Simulation summary

monoclinic LaSc6AlN8 (C2/m) was studied in r2SCAN meta-GGA, where its mean bond length between the Al site and its 6 nearest neighbours equals 2.197 angstrom.

Within r2SCAN meta-GGA, monoclinic Bi2AlS4Cl (C2/m) is found to have a mean bond length between the Al site and its 6 nearest neighbours of 2.462 angstrom.

YSc2AlN4 (Cm) was studied in r2SCAN meta-GGA, where its mean bond length between the Al site and its 6 nearest neighbours equals 2.206 angstrom.

Within rev-vdW-DF2, monoclinic ordered Al0.5In0.5Cl3 (C2/c) is found to have a mean bond length between the Al site and its 6 nearest neighbours of 2.347 angstrom.

Within r2SCAN meta-GGA, monoclinic Al5InN6 (P2/m) is found to have a mean bond length between the Al site and its 6 nearest neighbours of 2.060 angstrom.

Within DFT (PBEsol), PbGeAl2F10 (C2) is found to have a mean bond length between the Al site and its 6 nearest neighbours of 1.837 angstrom.

monoclinic Sr2AlNbO6 (C2/m) was studied in DFT (PBEsol), where its mean bond length between the Al site and its 6 nearest neighbours equals 1.909 angstrom.

monoclinic ordered AlGaS2.5Se0.5 (C2) was studied in r2SCAN meta-GGA, where its mean bond length between the Al site and its 6 nearest neighbours equals 2.440 angstrom.

Within DFT (PBEsol), monoclinic ordered In0.6Al0.4Sb0.6P0.4 (C2/m) is found to have a mean bond length between the Al site and its 6 nearest neighbours of 2.758 angstrom.

Within DFT (PBEsol), Na2AlScTe4 (P2/m) is found to have a mean bond length between the Al site and its 6 nearest neighbours of 2.825 angstrom.

monoclinic ZrW2AlC4 (C2/m) was studied in r2SCAN meta-GGA, where its mean bond length between the Al site and its 6 nearest neighbours equals 2.181 angstrom.